{"formula": "B4C", "sg": "Cm", "case": "interstitial Ag", "xc": "r²SCAN", "remark": "the guest may have taken a host atom's site", "d_min(Ag–C), q = -2 [Å]": 2.03, "d_min(Ag–C), q = -3 [Å]": 2.05}